Computed values

| crystal | case | functional | remark | log10 of the fractional coverage of physisorbed or chemisorbed intact molecules in equilibrium with the gas at 250 °C, not counting reactions |
|---|---|---|---|---|
| methylated a-SiO2 (SiOCH model) with 2.8 Si-CH3 and 1.4 OH per nm² | N2H4 adsorbed on a full inhibitor layer of acetic acid (bound by AcOH + OH* → C2H3O2* + H2O; 0.7 per nm²), 1.45 nm² cell, gas at 10 Pa | transition-state theory on r2SCAN+rVV10 | this method missed its lab check on layers' densities and losses; one patch of a glass that a learned potential made; the slab may have a lower form | -8.4 |
| amorphous Si3N4 with 4.3 NH2 and 4.3 NH per nm², carrying the product of N-H* + Ru(cymene)(chd) → N-Ru(cymene)(chd·H)* | H2 adsorbed, 1.16 nm² cell, gas at 10 Pa | transition-state theory on ωB97M-V//r2SCAN+rVV10 | not checked against measurements; one patch of a glass that a learned potential made; the reference surface relaxed to a lower form; the slab has a lower form | -8.2 |
| pristine W(110) | tetrakis(dimethylamido)hafnium adsorbed on a full inhibitor layer of butanethiol (bound by BuSH → C4H9S* + ½ H2; 6.1 per nm²), less one molecule per cell,, 1.48 nm² cell, gas at 10 Pa | transition-state theory on optB88-vdW//r2SCAN+rVV10 | not checked against measurements; the reference layer relaxed to a lower form; with estimated vibrations | -7.7 |
| clean TiN(100) surface | tricarbonyl(trimethylenemethane)ruthenium adsorbed on a full inhibitor layer of benzaldehyde (bound by benzaldehyde → benzaldehyde*; 2.2 per nm²), 1.78 nm² cell, gas at 10 Pa | transition-state theory on rev-vdW-DF2//r2SCAN+rVV10 | not checked against measurements; its electronic state is in doubt; with estimated vibrations | -12.8 |
| pristine Cu(111) | dicarbonyl(cyclopentadienyl)cobalt adsorbed on a full inhibitor layer of acetylacetone (enol) (bound by Hacac → C5H7O2* + ½ H2; 2.7 per nm²), less one molecule per cell,, 1.48 nm² cell, gas at 10 Pa | transition-state theory on r2SCAN+rVV10 | not checked against measurements; the inhibitors move aside, over an unknown barrier; with estimated vibrations | -1.6 |
| OH-covered m-HfO2(-111) (terminal hydroxyls: 2.3 nm⁻², bridging hydroxyls: 2.3 nm⁻²) | RuO4 adsorbed, 1.31 nm² cell, gas at 10 Pa | transition-state theory on ωB97M-V//r2SCAN+rVV10 | not checked against measurements | -3.7 |
| pristine Ru(0001) | tricarbonyl(trimethylenemethane)ruthenium adsorbed on a full inhibitor layer of hexafluoroacetylacetone (enol) (bound by Hhfac → C5HO2F6* + ½ H2; 2.5 per nm²), 1.57 nm² cell, gas at 10 Pa | transition-state theory on r2SCAN+rVV10 | not checked against measurements; with estimated vibrations | -9.7 |